DFT results

When a neutral Os vacancy in OsPt$_{4}$ [No. 166] (35-atom cell) is calculated with r²SCAN, the density of states N(E) averaged over approximately E$_{F}$ ± 0.4 eV is 1.082 states/eV per atom. We ran r2SCAN+rVV10 on LaB$_{6}$ [No. 221] (remark: doubtful) and found that its density of states N(E) averaged over approximately E$_{F}$ ± 0.4 eV is 0.127 states/eV per atom. When a neutral P vacancy in MoP [No. 156] (under +1.2% of biaxial strain in the (0001) plane, 36-atom cell) is calculated with AM05, the density of states N(E) averaged over approximately E$_{F}$ ± 0.4 eV is 0.529 states/eV per atom. When RuCoNi$_{2}$ [No. 8] is calculated with PBEsol, the density of states N(E) averaged over approximately E$_{F}$ ± 0.4 eV is 1.464 states/eV per atom, the spin polarization ratio near the Fermi energy is -24.58 % and the largest on-site spin moment is 1.396 μ_B. When a neutral Al vacancy (next to 10 Al and 2 Ni) in NiAl$_{3}$ [No. 65] (32-atom cell) is calculated with AM05, the density of states N(E) averaged over approximately E$_{F}$ ± 0.4 eV is 0.433 states/eV per atom. When Nb replacing W in WTiSe$_{4}$ [No. 187] (1 in 4) is calculated with optB86b-vdW, the density of states N(E) averaged over approximately E$_{F}$ ± 0.4 eV is 0.468 states/eV per atom. We ran r²SCAN on Zr replacing Ti (site 2 of 2) in ordered Hf$_{0.25}$Ti$_{0.75}$Si$_{2}$ [No. 21] (1 in 6) and found that its density of states N(E) averaged over approximately E$_{F}$ ± 0.4 eV is 0.305 states/eV per atom. When S replacing Cl (4-fold site) in Sc$_{2}$PCl$_{3}$ [No. 123] (16.7% S) is calculated with r²SCAN (remark: doubtful), the density of states N(E) averaged over approximately E$_{F}$ ± 0.4 eV is 0.304 states/eV per atom. We ran PBE on B replacing Sn (next to 1 C) in Sn$_{2}$CGe [No. 8] (1 in 18) and found that its density of states N(E) averaged over approximately E$_{F}$ ± 0.4 eV is 0.163 states/eV per atom. When WSiC2 [P3m1] is calculated with vdW-DF-C09, the density of states N(E) averaged over approximately E$_{F}$ ± 0.4 eV is 0.340 states/eV per atom. When As replacing Ge (site 1 of 3) in PbSi$_{4}$Ge$_{5}$ [No. 119] (1 in 25) is calculated with GFN1-xTB (tight binding), the density of states N(E) averaged over approximately E$_{F}$ ± 0.4 eV is 0.123 states/eV per atom. We ran r²SCAN on Al replacing Zn in Zr$_{2}$PtZn [No. 99] (25% Al) and found that its density of states N(E) averaged over approximately E$_{F}$ ± 0.4 eV is 0.543 states/eV per atom. We ran PBE on Zr5Al2C3 [C2/m] and found that its density of states N(E) averaged over approximately E$_{F}$ ± 0.4 eV is 0.345 states/eV per atom. When Pd replacing Cu in Co$_{2}$Cu [No. 10] (25% Pd) is calculated with PBEsol, the density of states N(E) averaged over approximately E$_{F}$ ± 0.4 eV is 1.136 states/eV per atom, the spin polarization ratio near the Fermi energy is -68.50 %, the total spin magnetic moment of the cell is 13.66 μ_B and the largest on-site spin moment is 1.720 μ_B. When a neutral Mo vacancy in MoAl$_{5}$ [No. 182] (48-atom cell) is calculated with PBEsol, the density of states N(E) averaged over approximately E$_{F}$ ± 0.4 eV is 0.247 states/eV per atom. When Al substituting for Pb (8-fold site) in shandite-type Co3Pb2S2 [R-3m] (25% Al) is calculated with PBEsol, the density of states N(E) averaged over approximately E$_{F}$ ± 0.4 eV is 0.603 states/eV per atom, the spin polarization ratio near the Fermi energy is 3.76 %, the total spin magnetic moment of the cell is 0.800 μ_B and the largest on-site spin moment is 0.193 μ_B. We ran AM05 on TaSiC$_{2}$ [No. 156] (remark: doubtful) and found that its density of states N(E) averaged over approximately E$_{F}$ ± 0.4 eV is 0.187 states/eV per atom. When K$_{2}$AgBiSb$_{2}$ [No. 115] is calculated with r2SCAN+D3(BJ), the density of states N(E) averaged over approximately E$_{F}$ ± 0.4 eV is 0.118 states/eV per atom. We ran PBE on Cr [No. 229] (remark: doubtful) and found that its density of states N(E) averaged over approximately E$_{F}$ ± 0.4 eV is 0.768 states/eV per atom, its Drude ħω_p (rms average over x, y and z) is 7.075 eV and its ⟨ρλ⟩ (orientational average) is 5.930 10⁻¹⁶ Ω m². When IrAl [No. 166] is calculated with PBE (remark: doubtful), the density of states N(E) averaged over approximately E$_{F}$ ± 0.4 eV is 0.268 states/eV per atom. When La$_{3}$Sn$_{7}$ [No. 65] is calculated with PBE, the density of states N(E) averaged over approximately E$_{F}$ ± 0.4 eV is 0.541 states/eV per atom. We ran PBE on VNbMo$_{2}$O$_{10}$ [No. 99] (remark: doubtful) and found that its density of states N(E) averaged over approximately E$_{F}$ ± 0.4 eV is 0.251 states/eV per atom and its spin polarization ratio near the Fermi energy is -8.55 %. When Pt replacing Fe (12-fold site) in Fe$_{2}$As [No. 129] (1 in 16) is calculated with r²SCAN, the density of states N(E) averaged over approximately E$_{F}$ ± 0.4 eV is 0.565 states/eV per atom, the spin polarization ratio near the Fermi energy is -32.51 %, the total spin magnetic moment of the cell is 41.93 μ_B and the largest on-site spin moment is 2.999 μ_B. When SnBi$_{2}$Se$_{3}$ [No. 71] is calculated with SCAN, the density of states N(E) averaged over approximately E$_{F}$ ± 0.4 eV is 0.464 states/eV per atom.